Simulation summary

Ni2Al2Si (P3m1) was studied in a calculation of the electrons' pair interaction (RPA screening on LDA's bands, with Morel-Anderson retardation), where its renormalised Coulomb pseudopotential (phonon energy 25 meV) equals 0.07.